At the r2SCAN level, tetragonal SrRuIrAs2 [No. 119] (constrained to the BaRuIrAs2 lattice) shows an electron-phonon resistivity at 300 K of 63.7 μΩ-cm.